Calculated properties

| Formula | Space group | Case | Functional | Remark | Result |
|---|---|---|---|---|---|
| Ta3Nb4Mn | P4/mmm | (110) surface, 4.5 Å film | HISS | - | theoretical band gap 0.00 eV |
| TiPtSi2 | Pmn21 | substitutional Ge on the Si site (Ge_Si) (next to 4 Pt, 3 Si and 3 Ti), 1 in 16 | r²SCAN | - | lattice constant a 3.996 Å; lattice constant b 5.671 Å; lattice constant c 5.103 Å; mean distance from the doped site to its 10 nearest neighbours 2.667 Å; change in volume per atom 0.671 % |
| KH4F5 | C2/c | substitutional Mg on the K site (Mg_K), 1 in 4 | HSE06 | - | theoretical widest gap near the Fermi level 9.299 eV; theoretical gap between filled and empty levels 0.000 eV |
| Ba2ZnS3 | Pnma | neutral Ba-site vacancy (V_Ba) (10-fold site), 48-atom cell, from the pure elements | r²SCAN | - | formation energy 7.75 eV |
| Rb4MoS4 | P-43m | neutral F at an interstitial site (F_i), 36-atom cell, from the pure elements | PBEsol | - | formation energy -4.41 eV |
| Cu2HfAs2 | P-3m1 | neutral He at an interstitial site (He_i), 30-atom cell, from the pure elements | PET-OMAD-S (machine-learned potential) | - | formation energy 1.11 eV |
| hexagonal close-packed aluminum | - | substitutional Ge impurity (Ge_Al), 2.08% Ge | r²SCAN+D3(BJ)-ATM | - | density of states within about 0.4 eV of the Fermi level 0.398 states/eV per atom |
| CsNiI3 | P63/mmc | (10-10) surface, 20.5 Å film | MS-PBEl | not the ground state; doubtful: it includes the strain energy of another functional's geometry | surface energy 0.05 J/m² |